First-principles data

crystal; case; functional; remark; reacting Co-O distance at the transition state [Å]; reacting Co-C distance at the transition state [Å]
amorphous SiO2 with 4.1 OH per 100 Å² of surface; "reaction CoCp(CO)2 → Co(C5H5)(CO)* + CO (CoCp(CO)2 = dicarbonyl(cyclopentadienyl)cobalt) at a full inhibitor layer of bis(dimethylamino)dimethylsilane (bound by SiMe2(NMe2)2 + H* → SiC4H12N* + C2H7N; 2.1 per nm²), less one molecule per cell,, 1.45 nm² cell"; r2SCAN+rVV10; "one patch of a glass that a learned potential made; the reference layer relaxed to a lower form; the slab has a lower form"; 2.11; 2.68